DFT results

r²SCAN run on molybdenum mononitride (MoN) [Pnma, no. 62], B_i, most stable site, B takes a site of N and pushes that atom out, B next to 1 N, host N displaced off the lattice sites (remark: rough, from a coarse k-mesh) finished: relaxation volume = 12.3 Å^3
ωB97M-V/SMD//B3LYP-D4 run on In–O bond cleavage in InCl2(H2O)-OIn(OH)2(H2O) (a cluster model of In2O3) by HF in aqueous solution, 3 further explicit waters, etchant at 1 mol/L, a path on which the metal first binds the new group (remark: this method missed its lab check; the change with temperature is unreliable; the metal has fewer neighbors than in many solids, so may react far more easily than its film; the metal may hold too few waters; ωB97M-V's barriers on metals are below measured ones; forms with a further bridge, which can be much lower, were left out) finished: maximum Gibbs energy rise from the reactants or any minimum to a later transition state at 80 °C = 37.8 kJ mol⁻¹, base-10 logarithm of the per-bond Eyring rate in s⁻¹ at 80 °C and an etchant concentration of 1 mol L⁻¹ = 7.3
LDA run on P42/nmc tetragonal HfO2, Er on 6.25% of cation sites, compensating O vacancies on 1.56% of O sites, clamped to the polar phase's (001) plane at -2% biaxial strain, in its own lowest orientation, one quasi-random Hf30Er2O63 cell (remark: the same calculation in r2SCAN+rVV10 missed its lab check) finished: energy difference from the polar Pca2_1 film, E − E_film(Pca2_1) = 17.1 meV per formula unit
HSE06 run on c-boron nitride, Mg_B–C_B, charge +1, spin 1/2, about Cs symmetry, nucleus: C with 4 N at 1.44 to 1.52 Å, part of the defect, 4.3 Å from the atom with the most spin finished: smallest-magnitude principal component of the carbon-13 HFC tensor = 0.24 MHz, A(¹³C) principal value (second largest in magnitude) = -0.65 MHz, largest-magnitude principal value of the ¹³C hyperfine tensor = -0.68 MHz, core-polarization contribution to the ¹³C isotropic hyperfine coupling constant = -0.17 MHz
PBEsol on HSE06 geometries run on C [Fd-3m], B on C's site next to Mg on C's site, charge 0, spin 1/2, about Cs symmetry, nucleus: C with 3 C at 1.48 to 1.50 Å and 1 Mg at 1.92 Å, with the most spin finished: A_iso(¹³C) = 47.6 MHz, ¹³C anisotropic hyperfine parameter b (A∥ = a + 2b) = 43.1 MHz, N↑ − N↓ in the atom's Voronoi cell = 0.356 electrons
r²SCAN run on low-density amorphous InGaZnO4 (5.24 g/cm³), Ga atom (neighbours O at 1.83, 1.84 and 1.85 Å; H at 1.52 Å; nearest metal Ga at 2.97 Å; 1.52 Å from the defect) at an O vacancy with one H 3.1 Å away (charge -1; as H on metal; the missing O was bonded to 1 In, 2 Ga and 1 Zn; the metals nearest to the vacant site are Zn at 1.6 Å, In at 2.0 Å, Ga at 2.3 Å, In at 3.2 Å and Ga at 3.4 Å) (remark: not checked against measurements; a learned potential made the glass; it may ionize in a larger cell; metals trap two of the electrons, and in HSE06 such forms are almost never as stable as charge +1; without the cell's charged background, about 0.2 eV higher per unit of positive charge; with the core hole its sign may differ) finished: initial-state ΔBE(Ga 1s) vs. the Ga mean in the defect-free film = -0.26 eV, initial-state Ga 1s core-level shift (CLS) from the same atom's binding energy in the pristine structure = -0.35 eV
PBEsol on HSE06 geometries run on cubic yttrium sesquioxide [Ia-3, no. 206], V_Y–V_O, charge 0, spin 1/2, on the Y site with 6 O at a mean 2.28 Å, about C1 symmetry, nucleus: Y with 6 O at 2.12 to 2.39 Å, 2.39 Å from the atom with the most spin (remark: this charge is never the stable one) finished: N↑ − N↓ in the atom's Voronoi cell = -0.008 electrons
r2SCAN with HSE06 band edges run on Al8SbAs7 [F-43m], interstitial C, an ordered alloy (remark: a lower state may be missing) finished: (+1/0) defect level above the top of the valence band = 0.35 eV, (+1/0) defect level below the bottom of the conduction band = 1.30 eV
r²SCAN run on monoclinic gallium sesquioxide, V_O–Ca_Ga, on the O site with 3 Ga neighbours at a mean 1.91 Å and the Ga site with 6 O neighbours at a mean 2.00 Å, net spin 1 μB at charge 0 and 0 μB at charge -1, in a metastable form at charge -1 (remark: one charge is never the lowest (negative U); such barriers missed their lab check, and real ones can be far lower) finished: classical barrier for electron capture at charge state 0 (configuration-coordinate diagram) = 0.04 eV, Marcus barrier height for electron trapping at the defect with charge 0 = 0.05 eV
PBEsol at r2SCAN's lattice run on wurtzite AlN [P63mc], Li on Al's site next to interstitial H, charge -1, C3v symmetry, local vibrational mode: the highest of 2, mainly a stretch of N-H finished: harmonic frequency = 3445 cm-1
r2SCAN on HSE06 geometries run on monoclinic HfO2 [P21/c], N on O's site next to Ta on Hf's site, charge -1, spin 1/2, on the O site with 4 Hf at a mean 2.20 Å, about C1 symmetry, nucleus: O with 2 Hf at 2.03 to 2.12 Å and 1 Ta at 2.09 Å, 2.09 Å from the atom with the most spin (remark: in a test radical the isotropic part was over 25% off the all-electron value) finished: ¹⁷O isotropic hyperfine coupling constant = 1.13 MHz, ¹⁷O dipolar hyperfine coupling T (A∥ = a_iso + 2T) = -1.69 MHz
HSE06 run on B1 lead monoselenide, Ti_i (remark: a lower state may be missing; a charge may not be stable; this method missed its lab check on levels) finished: zero-phonon line for electron capture in charge state +4 = 0.45 eV, lattice reorganization energy λ (e⁻ capture, initial q = +4) = 0.38 eV, mean phonon energy Eph for capture of an electron by the +4 charge state = 20 meV, HR factor S, lower limit (e⁻ capture, charge state +4) = 19.0, classical CC-diagram barrier to nonradiative electron trapping by a defect of charge +4 = 0.00 eV